{"formula": "AgCuSn", "sg": "P-6m2", "xc": "DFT-LDA", "N(E) within ~0.2 eV of E_F [states/eV per atom]": 0.281, "⟨v_F⟩ [10⁵ m/s]": 9.469}
{"formula": "ordered PbZnSe0.5S0.5Te", "sg": "No. 6", "xc": "r2SCAN meta-GGA", "m_e* [mₑ]": 0.23}